At the RPBE ΔSCF on r2SCAN+rVV10 geometries level, a surface Pt atom (bonded to 9 Pt, and to Al of the adsorbate; 0.1 Å above the adsorbate-free surface's top heavy atom; one of 3 alike) beside reacted AlMe3 (split into CH3Al (on Pt) and 2 × CH3 (on Pt)) on bare Pt(111) (coverage 0.94 per nm²) (remark: its lab check passed, but had no case like this; other products may be lower) shows a core-level Pt 4f7/2 binding energy (from the Fermi level, calibrated to one measured line) of 71.06 eV and a core-level Pt 4f7/2 binding-energy shift (relative to the substrate's own line) of 0.00 eV.